Relaxed structures from a DFT study of amorphous Ti45W30N25; melt-quenched

They can include metastable forms, forms that only their symmetry keeps from distorting, and reference structures, such as a clean host or a free molecule. Many lattices were held, and may come from another functional. Learned potentials proposed many of the starting structures, and made any amorphous part.

A cell of the glass (35 N, 63 Ti and 42 W atoms), relaxed in PBEsol with its volume free:
140
Lattice="12.3054 0 0 0 12.3054 0 0 0 12.3054" pbc="T T T"
N 4.238 0.944 0.016
N 10.049 2.92 0.219
Ti 8.139 11.616 0.16
W 2.496 7.186 0.289
Ti 2.75 2.567 0.399
Ti 2.743 12.007 0.484
Ti 8.062 2.388 0.613
Ti 8.29 7.303 0.638
N 12.104 9.458 0.726
N 6.33 3.638 0.788
N 4.247 6.181 0.76
Ti 9.983 4.785 0.913
Ti 0.639 5.357 0.873
Ti 6.246 9.719 1.35
Ti 5.723 0.304 1.446
N 11.194 6.206 1.363
N 6.324 7.629 1.469
Ti 0.401 0.897 1.632
Ti 6.017 5.551 1.607
W 1.578 9.405 1.709
Ti 11.026 8.105 1.899
N 7.38 11.379 1.978
W 11.407 10.927 2.08
Ti 10.403 2.492 2.226
Ti 3.321 5.027 2.212
W 4.292 7.897 2.205
N 3.31 3.039 2.397
N 9.12 7.819 2.52
Ti 6.186 2.802 2.614
Ti 1.154 3.242 2.611
N 8.292 2.621 2.681
Ti 8.75 9.89 2.693
W 3.874 10.624 2.669
Ti 8.55 0.544 2.793
Ti 3.243 1.122 2.827
N 1.273 5.168 2.821
W 8.462 4.651 2.887
W 1.82 7.087 3.052
Ti 11.603 5.781 3.284
Ti 7.27 7.451 3.265
N 9.875 11.422 3.345
N 4.799 0.089 3.476
N 12.156 2.084 3.454
W 1.241 11.335 3.494
N 7.044 9.383 3.648
Ti 6.455 11.337 3.784
W 11.034 0.597 4.124
W 0.199 8.64 4.103
Ti 6.329 4.898 4.292
Ti 3.93 3.254 4.436
N 7.498 0.621 4.471
Ti 11.067 3.484 4.529
W 4.183 6.562 4.491
Ti 9.866 7.66 4.46
Ti 5.316 9.027 4.594
W 2.725 9.154 4.606
N 6.065 2.97 4.669
Ti 1.531 4.81 4.841
Ti 10.616 10.327 4.814
W 8.295 2.511 4.899
Ti 3.391 12.013 5.127
W 9.003 5.28 5.239
Ti 1.136 1.914 5.258
Ti 5.72 1.101 5.356
Ti 7.927 9.314 5.561
N 2.624 3.496 5.962
N 0.006 3.855 5.974
W 11.53 5.856 6.105
W 1.881 7.041 6.113
N 9.868 8.937 6.097
Ti 0.711 11.354 6.116
Ti 8.161 12.123 6.11
W 6.631 6.688 6.224
N 6.118 8.7 6.39
W 4.006 5.015 6.547
W 10.706 0.434 6.633
N 2.018 0.525 6.551
Ti 6.206 3.478 6.704
Ti 11.852 8.734 6.668
N 4.654 0.169 6.765
Ti 5.722 10.694 6.843
Ti 3.45 1.98 6.984
Ti 10.801 3.126 7.18
Ti 4.393 8.004 7.194
N 7.758 10.463 7.243
Ti 9.396 7.373 7.267
Ti 1.273 4.155 7.516
W 9.833 10.419 7.567
W 8.262 1.871 7.698
W 8.44 4.774 7.68
Ti 3.144 11.631 7.861
Ti 2.098 9.156 8.035
N 7.566 6.629 8.118
Ti 0.883 1.127 8.173
Ti 7.146 8.651 8.184
Ti 5.626 0.831 8.454
W 2.916 6.021 8.511
W 0.343 7.302 8.483
W 10.821 5.526 8.688
W 12.276 10.801 8.844
Ti 4.431 3.527 9.048
Ti 5.742 6.05 9.002
W 10.499 1.035 9.087
W 7.589 11.232 9.118
W 7.122 3.422 9.398
Ti 10.378 8.555 9.517
W 4.958 9.711 9.531
N 4.273 11.712 9.555
W 11.761 3.247 9.652
Ti 8.417 6.596 9.97
W 1.914 3.367 10.08
W 3.239 7.832 10.082
Ti 3.463 1.139 10.306
W 1.036 5.728 10.316
W 2.425 10.878 10.274
W 9.864 11.27 10.313
W 7.913 1.166 10.383
N 5.667 4.445 10.382
N 11.414 9.925 10.514
Ti 9.463 3.74 10.616
W 7.554 9.372 10.92
W 0.863 1.047 10.96
N 3.697 3.105 10.978
Ti 0.648 8.708 11.092
N 9.205 8.067 11.165
Ti 5.453 11.736 11.232
Ti 3.937 5.145 11.295
Ti 10.866 6.626 11.493
Ti 5.524 2.445 11.637
N 5.635 9.629 11.585
Ti 7.134 4.887 11.707
N 9.044 5.576 11.673
Ti 5.5 7.506 11.841
N 0.588 6.9 11.919
W 12.29 11.213 11.857
Ti 10.435 1.02 11.961
N 6.848 0.84 12.085
W 12.129 3.122 12.234
W 3.668 9.537 12.206
Ti 10.163 9.472 12.171

A cell of the glass (35 N, 63 Ti and 42 W atoms), relaxed in PBEsol with its volume free:
140
Lattice="12.3524 0 0 0 12.3524 0 0 0 12.3524" pbc="T T T"
Ti 11.094 2.601 0.011
W 6.76 1.072 0.089
Ti 11.96 6.151 0.14
N 0.015 8.045 0.19
Ti 3.388 10.004 0.162
N 9 9.432 0.309
N 10.603 0.582 0.407
W 5.964 5.466 0.461
Ti 0.357 9.901 0.605
Ti 4.292 0.372 0.748
W 8.332 3.392 0.716
N 3.216 8.022 0.742
W 0.831 3.89 0.847
Ti 7.518 8.059 0.779
W 1.803 1.461 0.872
Ti 3.007 5.985 0.948
Ti 10.423 8.321 0.974
W 6.068 10.558 1.062
N 4.362 4.521 1.34
N 7.644 11.928 1.357
N 3.622 2.068 1.62
Ti 9.088 0.907 1.746
N 9.046 6.931 1.731
N 11.072 10.12 1.728
W 5.016 8.099 1.827
Ti 5.503 2.876 1.867
N 12.014 5.29 1.905
Ti 11.57 12.074 1.896
Ti 9.094 10.49 2.081
W 1.777 11.592 2.346
Ti 10.525 3.948 2.382
Ti 7.771 5.484 2.504
Ti 2.817 3.7 2.633
Ti 2.174 8.253 2.709
W 4.179 10.807 2.711
Ti 6.405 0.231 2.919
Ti 4.776 5.522 3.03
N 2.739 5.924 3.033
Ti 10.822 6.607 2.984
N 10.178 12.345 3.243
W 7.776 2.789 3.285
Ti 0.798 1.883 3.369
N 0.22 7.685 3.433
Ti 3.642 1.129 3.476
N 11.541 2.798 3.491
Ti 0.807 5.746 3.487
Ti 8.684 7.909 3.476
Ti 11.406 9.367 3.548
N 5.751 2.088 3.717
Ti 6.846 9.897 3.885
N 9.034 9.825 3.956
N 1.52 0.097 4.197
W 4.423 8.739 4.222
Ti 10.048 1.828 4.288
N 2.472 2.592 4.329
N 11.142 5.363 4.472
W 6.358 6.845 4.523
Ti 8.764 11.775 4.57
Ti 11.877 11.944 4.631
N 6.711 11.797 4.77
Ti 9.243 4.61 4.886
N 2.54 8.51 4.855
Ti 3.216 6.441 4.975
W 2.157 10.635 4.961
N 4.869 5.251 5.056
N 0.094 10.123 5.206
Ti 11.895 3.791 5.367
Ti 6.566 4.126 5.375
Ti 6.037 1.31 5.507
Ti 0.699 8.259 5.457
Ti 4.771 11.207 5.532
Ti 3.698 3.361 5.706
Ti 9.164 9.125 5.84
N 9.763 0.526 5.863
Ti 1.689 1.235 5.885
N 10.227 3.031 5.929
Ti 11.017 6.436 6.314
W 6.261 8.597 6.269
Ti 8.392 2.232 6.628
N 4.485 1.665 6.669
N 8.187 4.305 6.667
Ti 8.07 6.372 6.686
Ti 7.194 11.196 6.661
Ti 11.259 1.383 6.798
Ti 1.703 5.282 6.817
Ti 3.512 8.655 6.833
N 2.177 3.27 7.008
Ti 4.937 5.753 7.049
N 3.078 6.68 6.974
Ti 0.083 10.876 7.132
N 12.082 4.818 7.17
N 0.095 7.502 7.232
W 9.777 11.332 7.18
N 9.531 7.554 7.327
Ti 10.161 4.125 7.685
W 2.736 11.192 7.713
Ti 5.415 3.077 7.989
W 5.306 0.365 8.146
Ti 2.991 1.597 8.073
Ti 0.529 3.16 8.112
Ti 10.925 8.714 8.126
N 11.205 0.062 8.278
Ti 8.075 8.713 8.304
W 5.486 10.185 8.257
W 1.345 8.636 8.388
W 7.352 4.661 8.504
Ti 0.001 6.136 8.807
W 5.699 7.502 8.764
W 0.786 0.399 8.883
W 2.959 3.978 9.013
W 3.077 6.756 9.031
W 9.681 6.431 9.244
Ti 7.976 11.189 9.295
Ti 7.294 1.646 9.395
W 10.93 1.861 9.512
Ti 10.767 11.125 9.735
W 3.684 9.365 9.803
W 4.924 5.151 10.048
W 1.219 10.425 10.118
W 4.573 1.917 10.327
W 9.122 3.78 10.405
W 11.575 4.37 10.536
W 2.95 12.307 10.521
W 7.378 6.5 10.584
N 7.538 0.171 10.719
W 1.336 2.32 10.678
Ti 11.647 8.447 10.69
W 6.386 9.174 10.704
W 9.098 8.621 10.773
W 5.552 11.655 10.754
W 1.719 5.138 10.992
W 6.562 3.507 11.14
Ti 9.299 1.021 11.281
N 11.857 10.449 11.279
Ti 1.844 7.889 11.439
W 4.667 7.414 11.539
Ti 12.257 0.083 11.619
Ti 8.141 10.993 11.944
Ti 3.623 3.422 12.2
W 9.181 5.828 12.294

A cell of the glass (35 N, 63 Ti and 42 W atoms), relaxed in PBEsol with its volume free:
140
Lattice="12.334 0 0 0 12.334 0 0 0 12.334" pbc="T T T"
W 12.161 0.997 0.01
N 9.485 4.077 0.24
Ti 6.924 9.918 0.332
W 2.679 0.964 0.532
Ti 9.471 2.092 0.527
Ti 1.464 8.26 0.509
Ti 11.597 3.869 0.652
N 0.909 10.204 0.936
Ti 11.311 6.968 1.093
Ti 4.473 8.306 1.213
N 8.406 10.995 1.245
W 7.561 7.294 1.269
W 5.608 5.521 1.404
N 9.443 6.871 1.47
N 3.962 11.949 1.611
W 5.207 1.159 1.655
Ti 2.702 10.462 1.779
Ti 1.351 5.481 1.911
Ti 9.501 4.953 2.047
W 1.198 2.47 2.115
Ti 6.8 3.186 2.058
W 10.237 11.379 2.105
W 0.622 12.014 2.074
Ti 7.819 0.399 2.239
W 3.587 3.558 2.204
N 11.576 5.248 2.18
N 0.629 7.505 2.21
Ti 12.097 9.406 2.635
W 10.941 1.471 2.673
W 7.955 9.832 2.788
Ti 5.259 10.933 2.923
Ti 2.271 8.151 3.121
Ti 3.185 0.716 3.233
W 6.176 8.001 3.215
Ti 9.34 7.455 3.435
N 4.589 2.269 3.456
W 4.044 6.162 3.456
W 11.77 3.826 3.6
W 8.939 2.803 3.696
Ti 12.044 6.632 3.861
N 6.994 3.301 4.045
Ti 7.33 5.39 4.046
N 11.045 8.338 4.215
W 2.072 4.194 4.349
Ti 6.239 1.386 4.352
W 9.893 9.95 4.397
Ti 1.885 10.965 4.424
W 11.555 11.899 4.427
Ti 5.193 4.053 4.58
W 4.353 9.067 4.674
W 0.911 1.545 4.774
W 8.926 0.391 4.979
W 9.85 4.99 5.037
W 6.965 10.925 4.962
N 2.697 0.402 5.145
N 2.333 9.002 5.089
Ti 2.184 6.923 5.285
W 7.611 8.228 5.36
Ti 0.314 9.08 5.385
Ti 3.774 2.094 5.524
W 10.746 2.245 5.607
Ti 4.319 11.489 5.807
N 6.534 5.05 5.902
W 5.316 6.709 5.881
N 0.238 7.031 5.879
Ti 7.701 3.206 6.031
Ti 10.454 7.547 6.141
Ti 0.064 4.976 6.192
N 5.677 2.326 6.374
Ti 9.019 10.499 6.717
W 3.312 5.358 6.796
N 10.298 5.719 6.94
N 5.948 11.248 6.907
Ti 11.896 11.519 6.931
Ti 8.068 5.886 7.045
Ti 2.269 0.336 7.119
W 6.137 9.269 7.095
Ti 6.746 0.677 7.195
W 2.12 3.182 7.232
Ti 3.375 8.763 7.21
N 0.216 9.667 7.311
N 3.087 10.829 7.379
Ti 5.521 4.159 7.473
Ti 9.598 0.926 7.71
W 12.306 1.929 7.659
Ti 0.749 7.698 7.696
Ti 10.291 3.912 7.79
W 4.327 1.626 8.132
W 8.428 8.417 8.127
N 10.325 11.399 8.099
N 0.705 0.07 8.396
W 5.462 7.11 8.5
Ti 1.547 10.426 8.636
Ti 4.605 11.316 8.608
N 6.666 5.505 8.671
Ti 11.011 9.52 8.718
N 7.945 0.362 8.774
Ti 10.726 6.611 8.788
N 2.289 8.493 8.868
Ti 7.846 3.958 9.098
Ti 0.631 4.367 9.115
N 0.455 6.442 9.322
Ti 8.718 10.893 9.286
Ti 2.654 6.444 9.357
N 9.611 3.071 9.459
Ti 3.321 3.667 9.698
W 1.629 1.366 9.814
Ti 11.498 11.989 9.828
Ti 7.945 6.541 9.921
W 5.983 2.622 9.974
Ti 6.389 9.331 9.985
Ti 11.368 2.416 10.238
N 0.303 10.295 10.204
W 6.483 12.211 10.151
Ti 8.687 1.547 10.263
Ti 0.746 8.347 10.257
W 5.354 5.193 10.383
Ti 3.597 8.618 10.537
N 9.844 6.571 10.607
N 10.212 10.4 10.604
W 4.015 1.093 10.726
Ti 10.106 4.691 10.78
N 7.61 10.558 10.934
N 12.142 4.151 11.016
Ti 9.547 8.463 10.957
N 2.235 7.214 11.235
N 10.354 0.953 11.253
Ti 0.47 6.017 11.337
Ti 1.626 11.149 11.538
W 6.006 7.262 11.611
N 5.191 9.18 11.735
W 1.644 3.365 11.81
N 11.912 7.951 11.844
Ti 9.146 11.611 11.856
Ti 7.538 4.318 11.982
Ti 11.627 10 12.037
Ti 4.479 11.03 12.098
W 6.853 1.411 12.17
Ti 3.269 5.773 12.156
W 4.73 3.309 12.256

A cell of the glass (35 N, 63 Ti and 42 W atoms), relaxed in PBEsol with its volume free:
140
Lattice="12.3357 0 0 0 12.3357 0 0 0 12.3357" pbc="T T T"
N 9.495 4.089 0.257
Ti 6.948 9.912 0.321
W 2.668 0.959 0.525
Ti 9.491 2.097 0.494
Ti 1.495 8.258 0.519
Ti 11.622 3.879 0.664
N 0.889 10.2 0.917
Ti 11.311 6.965 1.082
Ti 4.49 8.321 1.225
N 8.437 10.971 1.228
W 7.575 7.29 1.276
W 5.626 5.518 1.425
N 9.45 6.85 1.533
W 5.218 1.145 1.614
N 3.959 11.949 1.606
Ti 2.687 10.471 1.768
Ti 1.366 5.481 1.918
W 1.209 2.474 2.124
Ti 6.804 3.177 2.061
Ti 9.518 4.937 2.075
W 10.244 11.377 2.116
W 0.615 12.019 2.061
Ti 7.824 0.385 2.197
W 3.607 3.554 2.213
N 11.592 5.248 2.194
N 0.635 7.497 2.209
Ti 12.106 9.396 2.622
W 10.953 1.466 2.659
W 7.962 9.83 2.79
Ti 5.256 10.911 2.903
Ti 2.277 8.15 3.125
Ti 3.192 0.708 3.223
W 6.19 7.988 3.223
N 4.613 2.244 3.433
W 4.055 6.153 3.474
Ti 9.332 7.423 3.482
W 11.775 3.821 3.615
W 8.947 2.788 3.682
Ti 12.055 6.615 3.866
N 7.012 3.284 4.053
Ti 7.326 5.373 4.066
N 11.051 8.311 4.214
Ti 6.253 1.365 4.328
W 2.088 4.186 4.357
W 9.915 9.93 4.381
Ti 1.859 10.971 4.41
W 11.552 11.893 4.446
Ti 5.208 4.018 4.605
W 4.356 9.057 4.675
W 0.906 1.554 4.78
W 8.911 0.352 4.891
W 6.944 10.897 4.949
N 2.687 0.391 5.133
W 9.848 4.974 5.07
N 2.329 9.009 5.084
Ti 2.179 6.927 5.29
W 7.597 8.218 5.386
Ti 0.31 9.067 5.388
Ti 3.776 2.069 5.517
W 10.737 2.253 5.597
Ti 4.295 11.477 5.815
N 6.529 5.041 5.92
W 5.303 6.698 5.886
N 0.235 7.019 5.89
Ti 7.714 3.189 6.042
Ti 0.043 4.966 6.215
Ti 10.462 7.525 6.161
N 5.673 2.35 6.349
Ti 9.025 10.438 6.673
W 3.289 5.344 6.789
N 5.921 11.246 6.91
Ti 11.922 11.493 6.936
N 10.295 5.695 6.981
Ti 2.243 0.339 7.113
Ti 8.058 5.873 7.062
W 6.111 9.278 7.112
Ti 6.701 0.677 7.163
W 2.104 3.163 7.229
Ti 3.363 8.775 7.205
N 0.227 9.654 7.32
N 3.074 10.838 7.386
Ti 9.556 0.81 7.541
Ti 5.504 4.154 7.482
W 12.274 1.935 7.68
Ti 0.745 7.689 7.708
Ti 10.255 3.89 7.859
W 4.309 1.624 8.125
W 8.407 8.408 8.121
N 10.327 11.355 8.059
N 0.688 0.078 8.404
W 5.428 7.109 8.503
Ti 4.568 11.338 8.638
N 7.937 0.332 8.69
N 6.63 5.508 8.672
Ti 11.022 9.519 8.733
Ti 1.548 10.431 8.653
Ti 10.707 6.652 8.821
N 2.294 8.498 8.866
Ti 0.641 4.385 9.121
Ti 7.841 4.015 9.169
Ti 8.719 10.902 9.236
N 0.457 6.446 9.343
Ti 2.683 6.452 9.355
N 9.618 3.264 9.672
Ti 3.321 3.672 9.7
W 1.648 1.363 9.805
Ti 11.487 12.003 9.825
Ti 7.895 6.545 9.938
W 6 2.62 9.957
Ti 6.347 9.351 9.975
Ti 8.755 1.552 10.121
W 6.531 12.211 10.127
N 0.291 10.286 10.211
Ti 11.378 2.482 10.278
Ti 0.779 8.344 10.263
W 5.343 5.195 10.4
Ti 3.605 8.64 10.542
N 9.757 6.726 10.63
N 10.209 10.419 10.585
W 4.06 1.124 10.751
Ti 10.152 4.848 10.864
Ti 9.275 8.617 10.877
N 7.651 10.514 10.911
N 12.174 4.184 11.033
N 10.366 0.97 11.22
N 2.277 7.226 11.236
Ti 0.545 6.023 11.365
Ti 1.613 11.146 11.535
W 6.002 7.275 11.624
N 5.199 9.198 11.743
W 1.672 3.372 11.83
Ti 9.143 11.64 11.839
N 12.001 7.91 11.856
Ti 7.554 4.316 12
Ti 11.614 9.935 12.013
W 6.903 1.428 12.133
Ti 4.498 11.046 12.098
Ti 3.302 5.794 12.178
W 12.18 1.015 12.321
W 4.749 3.316 12.263
